Simulation summary

Q: What does r2SCAN give for GeOY (P4/nmm)?
A: The shear modulus of elasticity is 25 GPa and the E-modulus is 67 GPa.

Q: What does r2SCAN give for Al3Mn (P63/mmc)?
A: The maximum local moment m_max is 2.77 μ_B, the μ_0M_s is 0.48 T, the magnitude of the spin polarisation of the Fermi-level density of states is 23 % and the energetic preference for ferromagnetism over the lowest-lying alternative ordering is 4 meV per magnetic atom.

Task: estimate the PBE0 result for HoK3O7Si2 (P63/mcm) (remark: 4f moments left out).
Answer: net spin moment 0.00 μB/atom

Task: estimate the r2SCAN result for the Ga2Rh2Sr (1 0 0) surface (Fddd).
Answer: specific surface energy 1.28 J m-2

Q: What does r2SCAN give for LaMoO4 (I41/a)?
A: The cell volume per atom is 14.2 Å3/atom.

Q: What does r2SCAN give for the (102) surface of HfCoGa5 (P4/mmm) (no spin)?
A: The E_vac − E_F is 4.35 eV.

Task: estimate the r2SCAN result for Lu3GaO6 (R-3).
Answer: density 8.99 g cm⁻³, ΔE vs. competing phases 27 meV atom⁻¹ and cohesive energy 6.69 eV/atom

Task: estimate the phonons at Γ and the response to a field (r2SCAN) result for K3SSe2 (P-62m).
Answer: AMSET input static dielectric constant ε_0 5.5 and effective PO phonon energy ħω_PO 21 meV